Simulation summary

According to MS2, the (100) surface of HgC4N2H4Br2 [C2/m] (17.9 Å film) has an ionization potential of 5.90 eV. According to PBEsol+D3, the (100) facet of strontium telluride (SrTe₂) [I4/mcm] (10.4 Å thick layer) has an ionization potential of 4.79 eV. According to LDA, the (11-20) facet of potassium chromium oxide (KCrO₂) [P6₃/mmc] (7.6 Å thick layer) (remark: not the ground state) has an ionization potential of 1.69 eV. At the r2SCAN+rVV10 level, the (001) surface of CoPSe [Pbca] (16.6 Å film) shows an ionization potential of 5.10 eV. At the HSE06 level, the (100) facet of lanthanum iron aluminum oxide (La₂FeAlO₆) [I4/m] (5.4 Å thick layer) (remark: not the ground state) shows an ionization potential of 5.99 eV. At the rVV10 level, a 2D sheet of AsSeCl [C2/m] (3-layer slab) shows an ionization potential of 6.07 eV. According to HSE06, SrBeAsH (11-20) [P3m1] (7.9 Å thick layer) has an ionization potential of 4.56 eV. At the optB88-vdW level, the (010) facet of lithium aluminum selenide (LiAlSe₂) [Pna2₁] (12.4 Å thick layer) shows an ionization potential of 6.21 eV.